WCl5 adsorbed on bare θ-TaN(0001), ending in Ta, not dissociated, surface concentration 1.12E14 cm-2 by r2SCAN+rVV10 (remark: partly dissociated, with a bond stretched by over 18%; the surface is metastable, as it has a lower form; at best metastable, as a reacted form is lower in r2SCAN+rVV10) → shortest adsorbate–surface W–Ta distance 2.61 Å, shortest adsorbate–surface Cl–Ta distance 2.52 Å, largest adsorption-induced change in W-Cl bond length 0.406 Å